Simulation summary

| formula | case | functional | remark | shortest bond from adsorbate H to surface Pd [Å] |
|---|---|---|---|---|
| B2H6 adsorbate on the clean (111) surface of palladium | molecular adsorption, coverage 0.95 nm⁻² | rev-vdW-DF2 | at best metastable, as a reacted form is lower in r2SCAN+rVV10 | 1.80 |